Simulation summary

Formula	System	Theory	Remark	Sc-N bond length in the transition state (breaking bond) [Å]	TS N···H distance (bond formation) [Å]	TS imaginary mode frequency with a frozen slab (absolute value) [cm-1]	net Bader charge on the adsorbate in the activated complex [e]	Change in forward activation energy on including zero-point energy [eV]
reaction Sc(Me-amd)3* + H* → Sc(Me-amd)2* + HMe-amd* on Sc/Si-terminated ScSi(010) (axes c < a < b)	HMe-amd: N,N'-dimethylacetamidine, Me-amd: N,N'-dimethylacetamidinate	rev-vdW-DF2	the saddle is only one stage's, and another may be higher; DFT didn't follow the whole path	2.26	1.37	1061	-1.01	-0.03